Heusler MnNi2Sn
functional: rev-vdW-DF2
spin contribution to the Ni magnetic moment: 0.23 μB
spin contribution to the Mn magnetic moment: 3.48 μB